Simulation summary

LC-ωPBE-D3(BJ)/SMD//B3LYP-D4 predicts that the aqueous cleavage of the P-O bond of PO(OH)2-OPO(OH)2 (a cluster model of phosphosilicate glass) by HF2⁻ (3 further explicit waters, etchant at 1 mol/L, associative path) (remark: this method missed its lab check) has a Gibbs energy of the reactant complex relative to the separated reactants (25 °C) of -50.0 kJ/mol, a Gibbs energy of the first transition state relative to the separated reactants (P-F forms and H transfer, 25 °C) of 39.5 kJ/mol, a Gibbs energy of the first intermediate relative to the separated reactants (adduct, 25 °C) of 19.7 kJ/mol, a Gibbs energy of the second intermediate relative to the separated reactants (adduct, 25 °C) of -7.3 kJ/mol, a Gibbs energy of the third transition state relative to the separated reactants (P-O breaks and 3 H transfers, 25 °C) of 6.3 kJ/mol and a Gibbs energy of the product complex relative to the separated reactants (25 °C) of -73.4 kJ/mol.

PBE0-D3(BJ)/SMD//B3LYP-D4 predicts that the wet-etch step in which HF in water breaks the Ga-Sb bond of the GaSb cluster model Ga(OH)2(H2O)-SbH2 (with 3 extra explicit water molecules and 1 M etchant, route where the new group first attaches to the metal) (remark: this method missed its lab check; includes the metal's uptake of water; the metal may hold too few waters) has a Gibbs energy of the reactant complex relative to the separated reactants (25 °C) of -10.7 kJ/mol, a Gibbs energy of the first transition state relative to the separated reactants (Ga-F forms, Ga-O breaks and 3 H transfers, 25 °C) of 24.9 kJ/mol, a Gibbs energy of the first intermediate relative to the separated reactants (with the bond whole and a new group other than water on the metal, 25 °C) of -34.6 kJ/mol, a Gibbs energy of the second transition state relative to the separated reactants (Ga-Sb breaks, 25 °C) of 72.2 kJ/mol, a Gibbs energy of the second intermediate relative to the separated reactants (with the bond broken and a new group other than water on the metal, 25 °C) of 65.8 kJ/mol and a Gibbs energy of the third transition state relative to the separated reactants (H transfer, 25 °C) of 69.1 kJ/mol.

ωB97M-V/SMD//B3LYP-D4 predicts that the aqueous cleavage of the Ga-As bond of Ga(OH)2(H2O)-AsH2 (a cluster model of GaAs) by water (helped by NH3) (3 further explicit waters, etchant at 1 mol/L, hydrolysis) (remark: this method missed its lab check; includes the metal's uptake of water; the metal may hold too few waters) has a Gibbs energy of the reactant complex relative to the separated reactants (25 °C) of -16.4 kJ/mol, a Gibbs energy of the first transition state relative to the separated reactants (H transfer, 25 °C) of 67.4 kJ/mol and a Gibbs energy of the product complex relative to the separated reactants (25 °C) of -14.4 kJ/mol.

PBE0-D3(BJ)/SMD//B3LYP-D4 gives the aqueous cleavage of the Si-N bond of SiH(NH2)2-NHSiH3 (a cluster model of hydrogen-rich nitride or polysilazane) by OH⁻ (3 further explicit waters, etchant at 1 mol/L, associative path) (remark: this method missed its lab check) a Gibbs energy of the reactant complex relative to the separated reactants (25 °C) of 25.2 kJ/mol, a Gibbs energy of the first transition state relative to the separated reactants (Si-O forms, 25 °C) of 56.3 kJ/mol, a Gibbs energy of the first intermediate relative to the separated reactants (adduct, 25 °C) of 19.1 kJ/mol, a Gibbs energy of the second transition state relative to the separated reactants (H transfer, 25 °C) of 54.1 kJ/mol, a Gibbs energy of the second intermediate relative to the separated reactants (adduct, 25 °C) of 42.9 kJ/mol and a Gibbs energy of the third transition state relative to the separated reactants (Si-N breaks, 25 °C) of 51.6 kJ/mol.

PBE0-D3(BJ)/SMD//B3LYP-D4 predicts that the reaction Si(CH3)3-OSi(OH)3 + HF2⁻ (aqueous Si–O cleavage, cluster model for silylated oxides or low-k films) (3 additional explicit H₂O, etchant at 1 mol L⁻¹, associative reaction path) (remark: this method missed its lab check) has a Gibbs energy of the reactant complex relative to the separated reactants (25 °C) of 6.1 kJ/mol, a Gibbs energy of the intermediate relative to the separated reactants (adduct, 25 °C) of 89.6 kJ/mol and a Gibbs energy of the product complex relative to the separated reactants (25 °C) of 15.1 kJ/mol.

ωB97M-V/C-PCM//B3LYP-D4 gives the cleavage of the Sn–O bond by H2O2 (O–O bond retained) in water for the Sn(OH)3-OSn(OH)3 cluster model of SnO2 (with 3 extra explicit water molecules and 1 M etchant, route where the new group first attaches to the metal) (remark: this method missed its lab check; includes the metal's uptake of water; the metal may hold too few waters; forms with a further bridge, which can be much lower, were left out) a Gibbs energy of the reactant complex relative to the separated reactants (25 °C) of -87.0 kJ/mol, a Gibbs energy of the first transition state relative to the separated reactants (Sn-O forms, 25 °C) of -41.4 kJ/mol, a Gibbs energy of the first intermediate relative to the separated reactants (with the bond whole and a new group other than water on the metal, 25 °C) of -81.7 kJ/mol, a Gibbs energy of the second transition state relative to the separated reactants (H transfer, 25 °C) of -56.2 kJ/mol, a Gibbs energy of the second intermediate relative to the separated reactants (with the bond whole and a new group other than water on the metal, 25 °C) of -82.1 kJ/mol and a Gibbs energy of the third transition state relative to the separated reactants (Sn-O breaks, 25 °C) of -33.0 kJ/mol.

ωB97M-V/C-PCM//B3LYP-D4 predicts that the aqueous cleavage of the Si-O bond of SiF2-O in the ring SiF2O(SiH2O)4 (a cluster model of SiO2) by HF with H3O⁺ (3 additional explicit water molecules, 1 M preassociated etchant, associative pathway) (remark: this method missed its lab check) has a Gibbs energy of the reactant complex relative to the separated reactants (25 °C) of 38.7 kJ/mol, a Gibbs energy of the first transition state relative to the separated reactants (Si-F forms and H transfer, 25 °C) of 66.6 kJ/mol, a Gibbs energy of the first intermediate relative to the separated reactants (adduct, 25 °C) of 59.8 kJ/mol, a Gibbs energy of the second intermediate relative to the separated reactants (adduct, 25 °C) of 58.5 kJ/mol and a Gibbs energy of the product complex relative to the separated reactants (25 °C) of 33.1 kJ/mol.

LC-ωPBE-D3(BJ)/SMD//B3LYP-D4 gives the aqueous cleavage of the Si-O bond of SiF2-O in the ring SiF2O(SiH2O)2 (a cluster model of strained SiO2) by F⁻ (3 additional explicit H₂O, etchant at 1 mol L⁻¹, associative reaction path) (remark: this method missed its lab check) a Gibbs energy of the reactant complex relative to the separated reactants (25 °C) of 16.5 kJ/mol, a Gibbs energy of the first intermediate relative to the separated reactants (adduct, 25 °C) of 0.6 kJ/mol, a Gibbs energy of the second transition state relative to the separated reactants (Si-O forms, 25 °C) of 15.2 kJ/mol, a Gibbs energy of the second intermediate relative to the separated reactants (adduct, 25 °C) of -0.8 kJ/mol, a Gibbs energy of the third transition state relative to the separated reactants (Si-O breaks and 3 H transfers, 25 °C) of 32.0 kJ/mol and a Gibbs energy of the product complex relative to the separated reactants (25 °C) of -19.3 kJ/mol.

ωB97M-V/C-PCM//B3LYP-D4 gives the aqueous cleavage of the Sn-O bond of Sn(OH)3-OGa(OH)2(H2O) (a cluster model of an oxide of In, Ga, Zn or Sn, such as IGZO or ITO) by OH⁻ (hydrolytic pathway, 1 M etchant, 3 added explicit waters) (remark: this method missed its lab check; includes the metal's uptake of water; the metal may hold too few waters; forms with a further bridge, which can be much lower, were left out) a Gibbs energy of the reactant complex relative to the separated reactants (25 °C) of -141.4 kJ/mol, a Gibbs energy of the transition state relative to the separated reactants (Sn-O breaks, 25 °C) of -94.4 kJ/mol and a Gibbs energy of the product complex relative to the separated reactants (25 °C) of -118.6 kJ/mol.

ωB97M-V/C-PCM//B3LYP-D4 gives acid hydrolysis of the Si–O bond in the SiO2 cluster model Si(OH)2F-OSi(OH)3 by aqueous H3O⁺ (3 additional explicit H₂O, etchant at 1 mol L⁻¹, associative reaction path) (remark: this method missed its lab check; probably too high, as the hydronium must stay beside the bond) a Gibbs energy of the reactant complex relative to the separated reactants (25 °C) of 27.5 kJ/mol, a Gibbs energy of the first transition state relative to the separated reactants (Si-O forms, 25 °C) of 69.2 kJ/mol, a Gibbs energy of the first intermediate relative to the separated reactants (adduct, 25 °C) of 65.0 kJ/mol, a Gibbs energy of the second intermediate relative to the separated reactants (adduct, 25 °C) of 85.6 kJ/mol, a Gibbs energy of the third intermediate relative to the separated reactants (adduct, 25 °C) of 79.6 kJ/mol and a Gibbs energy of the product complex relative to the separated reactants (25 °C) of 58.1 kJ/mol.

LC-ωPBE-D3(BJ)/SMD//B3LYP-D4 gives the wet-etch step in which H3PO4 in water breaks the Si-O bond of the SiO2 cluster model Si(OH)3-OSiF3 (3 additional explicit H₂O, etchant at 1 mol L⁻¹, associative reaction path) (remark: this method missed its lab check) a Gibbs energy of the reactant complex relative to the separated reactants (25 °C) of 15.8 kJ/mol, a Gibbs energy of the first transition state relative to the separated reactants (Si-O forms, 25 °C) of 59.8 kJ/mol, a Gibbs energy of the intermediate relative to the separated reactants (adduct, 25 °C) of 33.8 kJ/mol, a Gibbs energy of the second transition state relative to the separated reactants (Si-O breaks and H transfer, 25 °C) of 69.1 kJ/mol and a Gibbs energy of the product complex relative to the separated reactants (25 °C) of 23.0 kJ/mol.

ωB97M-V/SMD//B3LYP-D4 gives the oxidation of the Ga–As bond in the GaAs cluster model Ga(OH)2(H2O)-AsH2 by Cl2 in aqueous solution (3 further explicit waters, etchant at 1 mol/L) (remark: this method missed its lab check; includes the metal's uptake of water; the metal may hold too few waters) a Gibbs energy of the reactant complex relative to the separated reactants (25 °C) of 9.3 kJ/mol and a Gibbs energy of the product complex relative to the separated reactants (25 °C) of -302.2 kJ/mol.

PBE0-D3(BJ)/SMD//B3LYP-D4 gives acid hydrolysis of the Si–N bond in the SiCN cluster model Si(CH3)3-NHSiH3 by aqueous H3O⁺ (3 additional explicit H₂O, etchant at 1 mol L⁻¹, associative reaction path) (remark: this method missed its lab check) a Gibbs energy of the reactant complex relative to the separated reactants (25 °C) of 1.5 kJ/mol, a Gibbs energy of the first transition state relative to the separated reactants (Si-O forms, 25 °C) of 39.3 kJ/mol, a Gibbs energy of the intermediate relative to the separated reactants (adduct, 25 °C) of 33.7 kJ/mol and a Gibbs energy of the product complex relative to the separated reactants (25 °C) of -30.3 kJ/mol.

r2SCAN-D4/SMD//B3LYP-D4 gives the oxidation of the In–As bond in the InAs cluster model InCl2(H2O)-AsH2 by Br2 in aqueous solution (microsolvated by 3 additional waters, 1 mol/L etchant, concerted oxidation) (remark: this method missed its lab check; includes the metal's uptake of water; the metal may hold too few waters) a Gibbs energy of the reactant complex relative to the separated reactants (25 °C) of 7.8 kJ/mol and a Gibbs energy of the product complex relative to the separated reactants (25 °C) of -179.4 kJ/mol.

r2SCAN-D4/SMD//B3LYP-D4 gives the aqueous cleavage of the Si-N bond of Si(CH3)(NH2)2-NHSiH3 (a cluster model of SiCN) by HF with H3O⁺ (3 further explicit waters, etchant at 1 mol/L, its parts already together, associative path) (remark: this method missed its lab check) a Gibbs energy of the reactant complex relative to the separated reactants (25 °C) of -38.3 kJ/mol, a Gibbs energy of the first transition state relative to the separated reactants (Si-F forms, 25 °C) of -27.1 kJ/mol, a Gibbs energy of the first intermediate relative to the separated reactants (adduct, 25 °C) of -98.8 kJ/mol, a Gibbs energy of the second intermediate relative to the separated reactants (adduct, 25 °C) of -58.0 kJ/mol, a Gibbs energy of the third intermediate relative to the separated reactants (adduct, 25 °C) of -82.0 kJ/mol and a Gibbs energy of the product complex relative to the separated reactants (25 °C) of -142.5 kJ/mol.

PBE0-D3(BJ)/SMD//B3LYP-D4 gives the aqueous cleavage of the Si-N bond of SiF3-NHSiH3 (a cluster model of silicon nitride) by HF with H3PO4 (3 further explicit waters, etchant at 1 mol/L, its parts already together, associative path) (remark: this method missed its lab check) a Gibbs energy of the reactant complex relative to the separated reactants (25 °C) of 25.4 kJ/mol, a Gibbs energy of the first transition state relative to the separated reactants (Si-F forms and H transfer, 25 °C) of 31.6 kJ/mol, a Gibbs energy of the first intermediate relative to the separated reactants (adduct, 25 °C) of 2.7 kJ/mol, a Gibbs energy of the second transition state relative to the separated reactants (H transfer, 25 °C) of 1.9 kJ/mol, a Gibbs energy of the second intermediate relative to the separated reactants (adduct, 25 °C) of -14.0 kJ/mol and a Gibbs energy of the third transition state relative to the separated reactants (Si-O forms, 25 °C) of -7.8 kJ/mol.

ωB97M-V/C-PCM//B3LYP-D4 gives the aqueous cleavage of the Si-H bond of SiH(SiH3)2-H (a cluster model of silicon) by HF2⁻ (6 further explicit waters, etchant at 1 mol/L, associative path) (remark: this method missed its lab check) a Gibbs energy of the reactant complex relative to the separated reactants (25 °C) of 37.4 kJ/mol, a Gibbs energy of the first transition state relative to the separated reactants (Si-F forms, 25 °C) of 82.9 kJ/mol, a Gibbs energy of the intermediate relative to the separated reactants (adduct, 25 °C) of 70.8 kJ/mol, a Gibbs energy of the second transition state relative to the separated reactants (Si-H breaks and H transfer, 25 °C) of 87.0 kJ/mol and a Gibbs energy of the product complex relative to the separated reactants (25 °C) of -39.0 kJ/mol.

ωB97M-V/C-PCM//B3LYP-D4 gives the aqueous cleavage of the Ge-Si bond of GeH-Si at a corner of a ten-atom cage cut from silicon and capped with H, as on a (111) face, with Si elsewhere (a cluster model of SiGe) by F⁻ (reactants plus 3 explicit H2O, etchant conc. 1 M, direct non-adduct route) (remark: this method missed its lab check) a Gibbs energy of the reactant complex relative to the separated reactants (25 °C) of 43.6 kJ/mol, a Gibbs energy of the first transition state relative to the separated reactants (Ge-F forms, Ge-O forms and Ge-Si breaks, 25 °C) of 166.3 kJ/mol, a Gibbs energy of the intermediate relative to the separated reactants (with the bond broken and a new group on the center, 25 °C) of 154.4 kJ/mol, a Gibbs energy of the second transition state relative to the separated reactants (H transfer, 25 °C) of 166.8 kJ/mol and a Gibbs energy of the product complex relative to the separated reactants (25 °C) of 69.8 kJ/mol.

r2SCAN-D4/SMD//B3LYP-D4 predicts that Si–C bond cleavage in SiF3-CH(SiH3)2 (SiC or SiCO cluster model) via acid hydrolysis with H3O⁺ in water (3 additional explicit H₂O, etchant at 1 mol L⁻¹, associative reaction path) (remark: this method missed its lab check; probably too high, as the hydronium must stay beside the bond) has a Gibbs energy of the reactant complex relative to the separated reactants (25 °C) of 34.5 kJ/mol, a Gibbs energy of the first transition state relative to the separated reactants (Si-O forms and 2 H transfers, 25 °C) of 74.6 kJ/mol, a Gibbs energy of the intermediate relative to the separated reactants (adduct, 25 °C) of 69.2 kJ/mol, a Gibbs energy of the second transition state relative to the separated reactants (Si-O forms, Si-C breaks and H transfer, 25 °C) of 173.7 kJ/mol and a Gibbs energy of the product complex relative to the separated reactants (25 °C) of -28.5 kJ/mol.

ωB97M-V/SMD//B3LYP-D4 gives the aqueous cleavage of the Si-N bond of Si(NH2)3-NH2 (a cluster model of silicon nitride) by water (helped by F⁻) (3 further explicit waters, etchant at 1 mol/L, associative path) (remark: this method missed its lab check) a Gibbs energy of the reactant complex relative to the separated reactants (25 °C) of 22.4 kJ/mol, a Gibbs energy of the first transition state relative to the separated reactants (Si-O forms, 25 °C) of 93.1 kJ/mol, a Gibbs energy of the intermediate relative to the separated reactants (adduct, 25 °C) of 10.8 kJ/mol, a Gibbs energy of the second transition state relative to the separated reactants (Si-N breaks, 25 °C) of 22.9 kJ/mol and a Gibbs energy of the product complex relative to the separated reactants (25 °C) of -24.5 kJ/mol.

r2SCAN-D4/SMD//B3LYP-D4 gives the aqueous cleavage of the As-O bond of As(OH)2-OAs(OH)2 (a cluster model of the native oxide of a III-V compound of As) by HCl (microsolvated by 3 additional H2O, c(preassociated etchant) = 1 mol/L, direct path without an adduct) (remark: this method missed its lab check) a Gibbs energy of the reactant complex relative to the separated reactants (25 °C) of 8.1 kJ/mol, a Gibbs energy of the transition state relative to the separated reactants (As-Cl forms, As-O breaks and H transfer, 25 °C) of 41.8 kJ/mol and a Gibbs energy of the product complex relative to the separated reactants (25 °C) of 7.5 kJ/mol.

LC-ωPBE-D3(BJ)/SMD//B3LYP-D4 predicts that the aqueous reaction Si(OSiH3)3-NHSiH3 + H3O⁺ (acid hydrolysis of the Si-N bond, silicon oxynitride cluster model) (3 additional explicit H₂O, etchant at 1 mol L⁻¹, associative reaction path) (remark: this method missed its lab check) has a Gibbs energy of the reactant complex relative to the separated reactants (25 °C) of 36.3 kJ/mol, a Gibbs energy of the first transition state relative to the separated reactants (Si-O forms, 25 °C) of 54.5 kJ/mol, a Gibbs energy of the intermediate relative to the separated reactants (adduct, 25 °C) of 35.4 kJ/mol, a Gibbs energy of the second transition state relative to the separated reactants (Si-N breaks and H transfer, 25 °C) of 51.1 kJ/mol and a Gibbs energy of the product complex relative to the separated reactants (25 °C) of -21.7 kJ/mol.

ωB97M-V/C-PCM//B3LYP-D4 predicts that the cleavage of the Ge–H bond in the Ge(SiH3)2F–H cluster model of SiGe by OH⁻ in aqueous solution (3 additional explicit H₂O, etchant at 1 mol L⁻¹, associative reaction path) (remark: this method missed its lab check) has a Gibbs energy of the reactant complex relative to the separated reactants (25 °C) of 26.5 kJ/mol, a Gibbs energy of the intermediate relative to the separated reactants (adduct, 25 °C) of -14.9 kJ/mol, a Gibbs energy of the second transition state relative to the separated reactants (Ge-H breaks and 2 H transfers, 25 °C) of 85.1 kJ/mol and a Gibbs energy of the product complex relative to the separated reactants (25 °C) of -31.5 kJ/mol.

LC-ωPBE-D3(BJ)/SMD//B3LYP-D4 gives the aqueous cleavage of the Zr-O bond of Zr(OH)3-OZr(OH)3 (a cluster model of ZrO2) by two HF (3 further explicit waters, etchant at 1 mol/L, its parts already together, a path on which the metal first binds the new group) (remark: this method missed its lab check; includes the metal's uptake of water; the metal may hold too few waters; forms with a further bridge, which can be much lower, were left out) a Gibbs energy of the reactant complex relative to the separated reactants (25 °C) of -73.5 kJ/mol, a Gibbs energy of the first transition state relative to the separated reactants (Zr-F forms and H transfer, 25 °C) of -60.7 kJ/mol, a Gibbs energy of the first intermediate relative to the separated reactants (with the bond whole and a new group other than water on the metal, 25 °C) of -136.8 kJ/mol, a Gibbs energy of the second transition state relative to the separated reactants (Zr-F forms and 2 H transfers, 25 °C) of -99.1 kJ/mol, a Gibbs energy of the second intermediate relative to the separated reactants (with the bond whole and a new group other than water on the metal, 25 °C) of -179.9 kJ/mol and a Gibbs energy of the third transition state relative to the separated reactants (2 H transfers, 25 °C) of -128.3 kJ/mol.